At the r²SCAN level, Cu2ZnGeSe2S2 [Pmn21] shows a Cu 3d PDOS per atom integrated over occupied states of 9.8, a normalized first moment of the occupied Cu 3d projected density of states about the VBM of -1.96 eV, a Zn 3d PDOS per atom integrated over occupied states of 10, a normalized first moment of the occupied Zn 3d projected density of states about the VBM of -7.49 eV, a Ge 4s PDOS per atom integrated over occupied states of 1.3 and a normalized first moment of the occupied Ge 4s projected density of states about the VBM of -10.65 eV.